DFT results

With r²SCAN, we obtain for Fe₃Ni₇ (space group C2/m) an elastic stiffness C11 of 342 GPa, an elastic stiffness C12 of 168 GPa, an elastic stiffness C13 of 105 GPa, an elastic stiffness C22 of 279 GPa, an elastic stiffness C23 of 167 GPa and an elastic stiffness C33 of 355 GPa.
With r²SCAN, we obtain for SrZn2O3 (space group Immm) an elastic stiffness C11 of 193 GPa, an elastic stiffness C12 of 85.4 GPa, an elastic stiffness C13 of 75.1 GPa, an elastic stiffness C22 of 200 GPa, an elastic stiffness C23 of 126 GPa and an elastic stiffness C33 of 259 GPa.